At the DFT-HSE06 level, W on Al's site in alpha-Al2O3 (R-3c) (neutral, 3 unpaired electrons) shows a distance between W and its 3 nearest O neighbours of 2.03 Å, a harmonic tungsten–oxygen stretch constant for the 3 closest oxygen atoms of 14.7 eV/Å², a distance from W to each of its 4th through 6th closest O neighbors of 2.08 Å and a k_stretch(W–O) for the 4th–6th nearest O of 11.1 eV/Å².